We ran r2SCAN+U on LiMn₃(HSeO₃)₆(SeO₃)₂ in R3̄, #148 and found that its elastic constant (C15) is 0.6 GPa.

When Zr3Bi in I-4 is calculated with r2SCAN, the nearest neighbours (Zr–Bi) is 2.96 Å.

When Rb2LaGaO4 in I-4 is calculated with HSE06, the computed least direct gap is 4.65 eV and the computed band gap with spin-orbit coupling is 4.47 eV.

When Sc12Pt6In in Im-3 is calculated with r2SCAN, the plasma frequency is 1.40 eV, the rms Fermi velocity is 1.47 ×10⁵ m/s, the resistivity times mean free path is 46.5 ×10⁻¹⁶ Ω m² and the spin polarisation of current is -15 %.

When Sc₅ZnGa₄ in P4/mmm, #123 is calculated with r2SCAN (remark: metallic, and in good metals electrons carry most of the heat), the bulk over shear modulus is 2.00, the longitudinal sound speed is 5.25 km/s, the transverse sound speed is 2.88 km/s, the mean sound speed is 3.21 km/s, the Debye temperature is 361 K and the minimum lattice thermal conductivity is 0.87 W/(m K).

We ran r2SCAN+U on Na₂PbNiF₆ in C2/m, #12 and found that its hole mass (along b) is 2.5 m_e, its hole mass (at 9° from the normal to the bc plane) is 3.1 m_e and its hole mass (at 9° from c) is 5.7 m_e.

When Na₄CdSi₂Se₆ in C2, #5 is calculated with r2SCAN, the volume is 24.1 Å³ per atom.

We ran r2SCAN on RhGa₂Al in Cmcm, #63 and found that its field gradient Vzz (Rh) is 4.87 ×10²¹ V/m², its field gradient's asymmetry (Rh) is 0.03, its field gradient Vzz (Ga) is -5.30 ×10²¹ V/m², its field gradient's asymmetry (Ga) is 0.81, its quadrupole coupling size (Ga) is 21.9 MHz and its highest NQR line (Ga) is 12.1 MHz.

We ran r2SCAN on MnNi2InN in P4/mmm and found that its nearest neighbours (Mn–N) is 1.92 Å, its nearest neighbours (Ni–N) is 1.97 Å and its nearest neighbours (Ni–In) is 2.75 Å.

We ran r2SCAN on PdPt₄Zn₅ in P4/mmm, #123 (remark: metallic, and in good metals electrons carry most of the heat) and found that its bulk over shear modulus is 2.70, its longitudinal sound speed is 4.46 km/s, its transverse sound speed is 2.22 km/s, its mean sound speed is 2.49 km/s, its Debye temperature is 307 K and its minimum lattice thermal conductivity is 0.85 W/(m K).

When Ti₄Mn₂Si₅ in Ibam, #72 is calculated with r2SCAN, the nearest neighbours (Mn–Si) is 2.41 Å, the nearest neighbours (Ti–Si) is 2.45 Å and the nearest neighbours (Si–Si) is 2.46 Å.

We ran r2SCAN+rVV10 shifted to the HSE06 gap on Sb₂XeF₁₂ in P2₁, #4 and found that its onset of direct absorption at 1 per μm is 4.75 eV, its computed onset above band gap is 0.08 eV, its onset of direct absorption at 10 per μm is 6.06 eV, its direct absorption at 589 nm is 0.00 per μm and its efficiency of an ideal solar cell 0.5 μm thick by direct absorption is 0.0 %.

We ran r2SCAN+rVV10 on Pd₄SnTe₅ in C2/m, #12 and found that its interband ε2 (0.5 eV) is 48, its interband ε2 (0.75 eV) is 34, its interband ε2 (1 eV) is 32, its interband ε2 (1.25 eV) is 33, its interband ε2 (1.5 eV) is 26 and its interband ε2 (2 eV) is 21.

We ran r2SCAN on PbZn₄SiTeO₁₀ in Pnma, #62 and found that its volume is 12.4 Å³ per atom.

When Li₄MnCr₃O₈ in C2/m, #12 is calculated with r2SCAN+U, the electron mass (along b) is 1.4 m_e and the electron mass (at 23° from the normal to the ab plane) is 33 m_e.

We ran r2SCAN on Ca2Pd2Au in C2/c and found that its absorption of a small sphere in water (400 to 700 nm) is 24 μm²/μm³ and its absorption of a small sphere in water (700 to 1350 nm) is 6.8 μm²/μm³.